DFT results

BP (F-43m, no. 216), Ca_B at the (111) CTB, rotation twin, charge state -1, relative to the same bulk site on the lower-energy side of the polar boundary by PBEsol on rescaled r2SCAN geometries (VASP) (remark: not checked against measurements; uncertain by about 0.005 eV from the potential step across the fault) -> relative energy of the site in a hexagonally stacked layer 1.0 Å from the fault centre towards the anion-terminated face 0.008 eV, relative energy of the site with local cubic stacking 1.6 Å from the fault midplane on the cation-face side -0.495 eV